First-principles data

the W cluster of 2 atoms on β-Si3N4(10-10) carrying 4.5 NH2/nm² and 4.5 NH/nm² (lowest-energy structure found, unreacted with the surface) was studied in HSE06+D3(BJ)//r²SCAN+rVV10 (remark: the same calculation in r2SCAN+rVV10 missed its lab check; may include a change of the surface itself; rests on an intact structure that is metastable against reacting with the surface), where its energy gain per atom on clustering of isolated adatoms (positive if clustering is favorable) equals 1.88 eV and its detachment energy of one atom to an isolated adatom equals 3.75 eV. a supported Ag_6 cluster on a single layer of WSe2 (lowest-energy structure found, unreacted with the surface) was studied in rev-vdW-DF2 (remark: the same calculation in r2SCAN+rVV10 missed its lab check), where its energy gain per atom on clustering of isolated adatoms (positive if clustering is favorable) equals 1.12 eV, its detachment energy of one atom to an isolated adatom equals 1.91 eV, its E/atom above the bulk metal equals 1.06 eV, its Eb = (E_slab + n E_atom − E_cluster/slab)/n equals 1.70 eV, its E_4 + E_2 − EN (adsorbed clusters, N the total number of atoms) equals 1.94 eV and its E_3 + E_3 − EN (adsorbed clusters, N the total number of atoms) equals 2.41 eV. Within GGA-PBEsol, the Ag_3 cluster on the clean wurtzite ZnO(10-10) surface (lowest-energy structure found, unreacted with the surface) (remark: the same calculation in r2SCAN+rVV10 missed its lab check) is found to have an energy gain per atom on clustering of isolated adatoms (positive if clustering is favorable) of 0.81 eV, a detachment energy of one atom to an isolated adatom of 0.79 eV, an E/atom above the bulk metal of 1.09 eV and an Eb = (E_slab + n E_atom − E_cluster/slab)/n of 2.00 eV. Within r²SCAN+rVV10, a 5-atom Al cluster on TiN(111), with a full layer of O in the places of the next N (lowest form found, unreacted with the surface) (remark: this method missed its lab check; a larger cell may hold a lower, longer shape; an idealized termination) is found to have an energy gain per atom on clustering of isolated adatoms (positive if clustering is favorable) of -0.23 eV, a detachment energy of one atom to an isolated adatom of -0.59 eV, an E/atom above the bulk metal of 0.23 eV, an Eb = (E_slab + n E_atom − E_cluster/slab)/n of 3.50 eV and an E_3 + E_2 − EN (adsorbed clusters, N the total number of atoms) of 0.03 eV. W_6/h-BN monolayer (lowest-energy structure found, unreacted with the surface) was studied in HSE06+D3(BJ)//r²SCAN+rVV10 (remark: the same calculation in r2SCAN+rVV10 missed its lab check; the program warned about an electronic state), where its energy gain per atom on clustering of isolated adatoms (positive if clustering is favorable) equals 3.89 eV, its Eb = (E_slab + n E_atom − E_cluster/slab)/n equals 4.33 eV and its E_4 + E_2 − EN (adsorbed clusters, N the total number of atoms) equals 7.60 eV. Within r²SCAN+rVV10, a 4-atom Cu cluster on bare α-Al2O3(0001) (lowest form found, unreacted with the surface) (remark: this method missed its lab check; the flat form isn't level) is found to have an energy gain per atom on clustering of isolated adatoms (positive if clustering is favorable) of 1.24 eV, a detachment energy of one atom to an isolated adatom of 1.85 eV, an E/atom above the bulk metal of 1.49 eV, an Eb = (E_slab + n E_atom − E_cluster/slab)/n of 2.64 eV and an E_2 + E_2 − EN (adsorbed clusters, N the total number of atoms) of 1.10 eV. Al2 cluster on Cu(100) (lowest-energy structure found, unreacted with the surface) was studied in GGA-PBEsol (remark: the same calculation in r2SCAN+rVV10 missed its lab check), where its energy gain per atom on clustering of isolated adatoms (positive if clustering is favorable) equals 0.06 eV, its detachment energy of one atom to an isolated adatom equals 0.13 eV, its E/atom above the bulk metal equals -0.10 eV and its Eb = (E_slab + n E_atom − E_cluster/slab)/n equals 3.91 eV. Ru_5 cluster on the clean TiC(100) surface (lowest-energy structure found, unreacted with the surface) was studied in r²SCAN+rVV10 (remark: this method missed its lab check), where its energy gain per atom on clustering of isolated adatoms (positive if clustering is favorable) equals 0.90 eV, its detachment energy of one atom to an isolated adatom equals 0.66 eV, its E/atom above the bulk metal equals 1.47 eV and its Eb = (E_slab + n E_atom − E_cluster/slab)/n equals 5.20 eV. a 2-atom Mo cluster on Si(100)-(2×1):F with one F on each dimer atom (lowest energy found, reactions with the surface allowed) was studied in HSE06+D3(BJ)//r²SCAN+rVV10 (remark: the same calculation in r2SCAN+rVV10 missed its lab check; an atom lies within the surface; includes the cost of raising sunken adatoms to the surface; it reacts with the surface, and a lower structure may well be missing), where its energy gain per atom on clustering of isolated adatoms (positive if clustering is favorable) equals 0.71 eV. a 6-atom In cluster on Al(111) (lowest form found, unreacted with the surface) was studied in RPBE (remark: the same calculation in r2SCAN+rVV10 missed its lab check; a larger cell may hold a lower, longer shape; a cluster changed between flat and heaped in this method), where its energy gain per atom on clustering of isolated adatoms (positive if clustering is favorable) equals 0.13 eV, its detachment energy of one atom to an isolated adatom equals 0.18 eV, its Eb = (E_slab + n E_atom − E_cluster/slab)/n equals 2.04 eV, its E_4 + E_2 − EN (adsorbed clusters, N the total number of atoms) equals 0.22 eV and its E_3 + E_3 − EN (adsorbed clusters, N the total number of atoms) equals 0.24 eV. Within r²SCAN+rVV10, Cu_2 cluster on graphene (lowest-energy structure found, unreacted with the surface) (remark: this method missed its lab check) is found to have an energy gain per atom on clustering of isolated adatoms (positive if clustering is favorable) of 1.04 eV, a detachment energy of one atom to an isolated adatom of 2.07 eV, an E/atom above the bulk metal of 2.48 eV and an Eb = (E_slab + n E_atom − E_cluster/slab)/n of 1.66 eV. a 2-atom Ru cluster on bare RuO2(110) (lowest form found, unreacted with the surface) was studied in RPBE (remark: the same calculation in r2SCAN+rVV10 missed its lab check; rests on an intact structure that is metastable against reacting with the surface; the slab's magnetism may be an artefact), where its energy gain per atom on clustering of isolated adatoms (positive if clustering is favorable) equals 0.65 eV, its detachment energy of one atom to an isolated adatom equals 1.31 eV, its E/atom above the bulk metal equals 2.30 eV and its Eb = (E_slab + n E_atom − E_cluster/slab)/n equals 3.67 eV. Within GGA-PBEsol, Mo_4 cluster on the clean GaN(10-10) surface (lowest-energy structure found, unreacted with the surface) (remark: the same calculation in r2SCAN+rVV10 missed its lab check; rests on an intact structure that is metastable against reacting with the surface) is found to have an energy gain per atom on clustering of isolated adatoms (positive if clustering is favorable) of 1.51 eV, a detachment energy of one atom to an isolated adatom of 2.15 eV, an E/atom above the bulk metal of 2.27 eV, an Eb = (E_slab + n E_atom − E_cluster/slab)/n of 4.85 eV and an E_2 + E_2 − EN (adsorbed clusters, N the total number of atoms) of 1.20 eV. Within RPBE, a 4-atom Mo cluster on Ru(0001) (lowest form found, unreacted with the surface) (remark: the same calculation in r2SCAN+rVV10 missed its lab check) is found to have an energy gain per atom on clustering of isolated adatoms (positive if clustering is favorable) of 0.01 eV, a detachment energy of one atom to an isolated adatom of 0.02 eV, an E/atom above the bulk metal of 0.85 eV, an Eb = (E_slab + n E_atom − E_cluster/slab)/n of 4.80 eV and an E_2 + E_2 − EN (adsorbed clusters, N the total number of atoms) of 0.38 eV. Within r²SCAN+rVV10, a supported Co_3 cluster on a single layer of WS2 (lowest-energy structure found, unreacted with the surface) (remark: this method missed its lab check; rests on an intact structure that is metastable against reacting with the surface) is found to have an energy gain per atom on clustering of isolated adatoms (positive if clustering is favorable) of 0.42 eV, a detachment energy of one atom to an isolated adatom of 0.83 eV and an Eb = (E_slab + n E_atom − E_cluster/slab)/n of 2.56 eV. an adsorbed W4 cluster on the basal plane of monolayer 1T-HfS2 (lowest-energy structure found, unreacted with the surface) was studied in HSE06+D3(BJ)//r²SCAN+rVV10 (remark: the same calculation in r2SCAN+rVV10 missed its lab check; rests on an intact structure that is metastable against reacting with the surface), where its energy gain per atom on clustering of isolated adatoms (positive if clustering is favorable) equals 0.44 eV, its Eb = (E_slab + n E_atom − E_cluster/slab)/n equals 4.92 eV and its E_2 + E_2 − EN (adsorbed clusters, N the total number of atoms) equals 3.83 eV.